Computed values

rutile-phase TiO₂ containing 2 Al in place of Ti and 1 vacant O site per 16 formula units, lowest arrangement found, (001) film clamped to the lattice of RuO2, space group Fmm2
functional: r2SCAN+rVV10
remark: not checked against measurements; the rutile cell can't hold a distortion that may lower it
mean aluminum–ligand distance: 1.886 Å
minimum bond length around Al: 1.866 Å
Al-site ECoN: 6
maximum displacement d_max of Al from its ideal site: 0.06 Å
mean titanium–ligand distance: 1.925 Å
minimum bond length around Ti: 1.751 Å

180° wall between polar domains on the (11-20) plane of wurtzite Al₀.₅₈₃Sc₀.₂₀₈Y₀.₂₀₈N, armchair-type inversion domain boundary, one disorder realization with 240 sites
functional: r2SCAN+rVV10
Al mean bond length (domain interior): 1.928 Å
Sc mean bond length (domain interior): 2.108 Å
Y mean bond length (domain interior): 2.276 Å
average length of the bonds formed by Al at the domain boundary: 1.923 Å
average length of the bonds formed by Sc at the domain boundary: 2.132 Å
average length of the bonds formed by Y at the domain boundary: 2.275 Å

180° wall between polar domains on the (11-20) plane of wurtzite Al₀.₇₉₂Sc₀.₂₀₈N, armchair-type inversion domain boundary, one disorder realization with 240 sites
functional: r2SCAN+rVV10
Al mean bond length (domain interior): 1.904 Å
Sc mean bond length (domain interior): 2.060 Å
average length of the bonds formed by Al at the domain boundary: 1.899 Å
average length of the bonds formed by Sc at the domain boundary: 2.054 Å

180° wall between polar domains on the (11-20) plane of wurtzite Al₀.₈₃₃Sc₀.₀₈₃B₀.₀₈₃N, armchair-type inversion domain boundary, one disorder realization with 240 sites
functional: r2SCAN+rVV10
Al mean bond length (domain interior): 1.890 Å
Sc mean bond length (domain interior): 2.068 Å
B mean bond length (domain interior): 1.659 Å
average length of the bonds formed by Al at the domain boundary: 1.887 Å
average length of the bonds formed by Sc at the domain boundary: 2.084 Å
average length of the bonds formed by B at the domain boundary: 1.621 Å